[HSE06] Mn2CoSn (F-43m, #216), ε_biax = +2% in the (111) plane: theoretical band gap = 0.0 eV
[GGA-PBEsol] SnSe2 (Fdd2): theoretical band gap = 1.3 eV [lab value: SnSe2 (P-3m1): band gap = 1.02 eV]
[r²SCAN] TiWPtAl5 (Pmm2, #25): theoretical band gap = 0.0 eV
[GGA-PBEsol] W2NiAl3 (R-3m, #166): theoretical band gap = 0.0 eV